DFT results

Crystal; Symmetry; Case; Theory; Average nearest-neighbor outward relaxation at the defect site [Å]; Displacement d_max of the most displaced host atom [Å]
LiCl2; P-1; V_Cl⁰ center (1-fold site), 24-atom cell; PBEsol; 0.277; 0.313